DFT results

We ran HSE06+rVV10 on r²SCAN+rVV10 geometries on one In atom on free-standing graphene with a divacancy whose 4 rim atoms are replaced by O (remark: not checked against measurements) and found that its penetration barrier through the sheet from the landing site is 3.00 eV.

We ran PBEsol ΔSCF on r²SCAN+rVV10 geometries on a surface F atom (bonded to Si, and to Al of the adsorbate; 0.5 Å below the adsorbate-free surface's top heavy atom) beside reacted AlMe3 (split into C2H6Al (on F and O) and CH3 (on Si)) on F-terminated amorphous SiO<sub>2</sub> (4.1 F nm⁻²) (at a coverage of 0.69/nm²) (remark: its lab check passed, but had no case like this; one small patch, and a learned potential made the glass; the surface is metastable, as it has a lower form; other products may be lower) and found that its F 1s core ionization energy (relative to the vacuum level of the surface with no adsorbate, calibrated using one experimental peak) is 694.55 eV.

When the Br⁻/GaBr<sub>3</sub>(py) DEA channel (gas phase, GaBr<sub>2</sub>(py) as the neutral fragment) (py: pyridine) is calculated with ωB97M-V//ωB97X-D3(BJ) (remark: not checked against measurements), the 0 K thermochemical threshold energy is 0.54 eV.

We ran r²SCAN+rVV10 on the reaction GaCl3(g) → GaCl2* + Cl* (dissociative adsorption; GaCl2 goes to the Ge atom and Cl to the Si atom) at neighbouring atoms of two dimers in one row (bare Si and bare Ge) on 2×1-reconstructed Si(001), otherwise H-terminated (2.36 nm² supercell) and found that its zero-point correction to ΔE<sub>rxn</sub>, from the separated reactants to the product is 0.03 eV.

When the gas-phase dissociation Si(tBu)Cl2 → SiCl2 + tBu is calculated with PBE0-D3(BJ)//ωB97X-D3(BJ) (remark: not checked against measurements), the bond strength (BDE, 0 K) is 1.74 eV.

We ran r²SCAN+rVV10 on a short-circuited capacitor of tetragonal P4mm BaTiO<sub>3</sub>(001) with TiN(001) electrodes (17 cation planes thick, ending in BaO, rock-salt TiN strained to fit the film, abrupt single-domain model, at the interface that the polarization points away from) (remark: not checked against measurements; the electrode is strained by up to 6.1%) and found that its interface distance d from the film's terminal cations to the electrode's first atomic layer is 2.91 Å, its corrugation of the electrode plane nearest the film is 0.85 Å, its Bader charge per unit area of the electrode half nearer the interface is 2.24 e/nm², its mean Bader charge q<sub>Bader</sub> of the film's outermost O is -1.29 e and its greatest out-of-plane protrusion of the film's O atoms past its interfacial cation layer is 0.61 Å.

We ran HISS on N on O's site in amorphous InGaZnO4 (cooled at 3 K/ps) (at an O site originally bonded to Ga at 1.89 Å, Ga at 1.89 Å, Ga at 1.92 Å) (remark: a learned potential made the glass; not checked against measurements, and a related check on crystals missed; one site in one model) and found that its O-vacancy filling reaction energy vs. ½N<sub>2</sub> (q<sub>empty</sub> = 0, q<sub>filled</sub> = -1, E<sub>F</sub> at CBM, favorable below zero) is -0.50 eV and its O-vacancy filling reaction energy vs. ½N<sub>2</sub> (q<sub>empty</sub> = +2, q<sub>filled</sub> = -1, E<sub>F</sub> at CBM, favorable below zero) is 0.40 eV.

When the etch step *NiCl + *Cl → NiCl2(g) (the Ni is an adatom, and takes Cl from the terrace) on (110) NiAl with 4.3 Cl nm⁻² on its terrace (0.92 nm² supercell) is calculated with rev-vdW-DF2//r²SCAN+rVV10 (remark: not checked against measurements; the product is barely a minimum), the reverse activation energy from the adsorbed products is -0.03 eV.

We ran DD-r²SCAN on Na on C's site in C in Fd-3m (in its lowest form at each charge) (remark: the spin is unsure) and found that its P<sub>min</sub> (q = -1, E<sub>F</sub> at VBM), lowest principal value of the elastic dipole tensor P<sub>ij</sub> (P > 0 for expansion) is 28.2 eV, its elastic dipole tensor, middle principal component, q = -1, E<sub>F</sub> at VBM, positive if the defect expands the lattice is 31.2 eV and its highest principal component of the elastic dipole tensor, P<sub>max</sub> (charge state -1, Fermi level at the valence band maximum, positive for expansion of the host) is 33.4 eV.

When an antiparallel bilayer of GaSe-type AlTe on InSe in AbbA CbbC stacking (stacking notation starts at the bottom, capitals mark anions, common in-plane lattice imposed on the layers) is calculated with HSE06 on r²SCAN+rVV10 geometries (remark: not checked against measurements), the calculated band-gap energy is 1.6 eV.

When the gas-phase reaction Mo(OEt)6 → MoH(OEt)5 + MeCHO is calculated with ωB97M-V//PBE0-D3(BJ) (remark: not checked against measurements), the ΔH(298 K) of reaction is 142.8 kJ/mol, the ΔG (298 K, 1 bar) is 83 kJ/mol, the ΔG (500 K, 1 bar) is 41 kJ/mol and the ΔG (700 K, 1 bar) is 1 kJ/mol.

We ran transition-state theory on rev-vdW-DF2//r²SCAN+rVV10 on tricarbonyl(trimethylenemethane)ruthenium adsorbed on a full inhibitor layer of benzenethiol (bound by PhSH + NH2* → C6H5S* + NH3; 3.4 per nm²) on a-Si<sub>3</sub>N<sub>4</sub> surface bearing 4.3 NH<sub>2</sub> groups and 4.3 NH groups per nm² (1.16 nm² periodic slab, gas held at 10 Pa) (remark: not checked against measurements; one patch of a glass that a learned potential made; the slab has a lower form; with estimated vibrations) and found that its log10(equilibrium coverage) of the molecularly adsorbed species at 250 °C, as a fraction of sites and with reactions neglected is -10.4.